DFT results

We ran a thermal average over PBEsol's bands (fitted to HSE06's) on BaPr2PdO5 [#127] and found that its n-type conductivity effective mass from HSE06 bands is 2.713 m0.

When huntite-type ErAl3(BO3)4 is calculated with a thermal average over PBEsol's bands (fitted to HSE06's), the n-type conductivity effective mass from HSE06 bands is 2.317 m0 and the hole conductivity effective mass (HSE06 bands) is 39.258 m0.